DFT results

r2SCAN+rVV10 with HSE06 band edges predicts that a strontium carbonate (100) (Pnma)/Ba2TiSi2O8(100) (P4bm) stack has a valence band discontinuity ΔEv (positive if higher in SrCO3) of 0.789 eV and a conduction band discontinuity ΔEc (positive if higher in SrCO3) of 1.33 eV.
r2SCAN predicts that the (1 0 2) surface of ZrCuGeSi [P4/nmm] has a vacuum work function of 4.36 eV.
r2SCAN+rVV10 gives tin(101) (I41/amd)/boron arsenide (111)B (F-43m) (remark: this method failed a lab check: work of separation) a W_sep of 1.47 J/m^2.
r2SCAN+rVV10 gives Cmcm FeAl6(100) on P4/mmm TiAlN2(110) [rock salt (100)] a W_sep of 1.49 J/m^2, a closest atomic contact across the interface of 1.98 Å and a contact potential difference of 1.46 eV.
r2SCAN+rVV10 with HSE06 band edges gives MgI2 on ZrNCl (remark: this method failed a lab check: barrier for holes) a valence band discontinuity ΔEv (positive if higher in ZrNCl) of -0.693 eV.
r2SCAN+rVV10 predicts that F-43m NiMnSb(111) on Im-3m Fe(111) has a W_sep of 4.86 J/m^2, a closest atomic contact across the interface of 2.52 Å and a contact potential difference of 0.280 eV.
r2SCAN predicts that the (10-1) surface of Mg4TiN4 [P-1] has an ionization potential (semilocal DFT) of 4.33 eV and an EA (semi-local DFT) of 2.11 eV.
r2SCAN+rVV10 with HSE06 band edges predicts that an InPS4(100) (I-4)/gallium(II) sulfide (0001) (P63/mmc) stack has a valence band discontinuity ΔEv (positive if higher in InPS4) of -1.30 eV and a conduction band discontinuity ΔEc (positive if higher in InPS4) of -0.115 eV.
r2SCAN+rVV10 predicts that aluminum arsenide (110) (F-43m)/magnesium selenide (100) (Fm-3m) has a W_sep of 0.663 J/m^2, a closest atomic contact across the interface of 2.61 Å and an interface dipole barrier of 1.61 eV.
r2SCAN+rVV10 gives Fm-3m Rh(110) on F-43m AlAs(110), fit 2 (remark: this method failed a lab check: work of separation) a W_sep of 3.24 J/m^2.
HSE06+SOC predicts that the Al0.5Ga0.5As/Al0.25Ga0.75As0.375P0.625 interface on a (001) GaAs substrate has a conduction band discontinuity ΔEc (positive if higher in Al0.25Ga0.75As0.375P0.625) of -0.210 eV, a valence band discontinuity ΔEv (positive if higher in Al0.5Ga0.5As) of 0.0299 eV, a theoretical band gap of Al0.5Ga0.5As of 1.96 eV and a theoretical band gap of Al0.25Ga0.75As0.375P0.625 of 1.78 eV.
r2SCAN+rVV10 with HSE06 band edges predicts that F-43m BP(110) on R-3m CuInO2(01-12) has a valence band discontinuity ΔEv (positive if higher in BP) of 0.429 eV and a conduction band discontinuity ΔEc (positive if higher in BP) of 0.692 eV.
r2SCAN+rVV10 gives molybdenum(110) (Im-3m)/molybdenum trioxide (100) (Pnma) (remark: this method failed a lab check: work of separation) a W_sep of 2.57 J/m^2.
r2SCAN+rVV10 predicts that platinum(111) (Fm-3m)/niobium-tin(111) (Pm-3n) has a W_sep of 4.91 J/m^2, a closest atomic contact across the interface of 2.57 Å and a contact potential difference of 2.07 eV.
r2SCAN+rVV10 gives a vertical bismuth selenide/molybdenum disulfide heterostructure of monolayers an E_bind of 15.3 meV Å⁻², an interlayer distance d of 3.35 Å and an interfacial dipole step ΔV of -0.00193 eV.
r2SCAN+rVV10 predicts that the copper(001)/Ga-terminated Ti2GaC(0001) (211 MAX type) interface has a W_sep of 3.23 J/m^2, a work of adhesion (capped at twice the metal surface energy) of 3.23 J/m^2, an equilibrium wetting angle θeq of 53.2 degrees and an equilibrium interfacial distance d0 of 1.87 Å.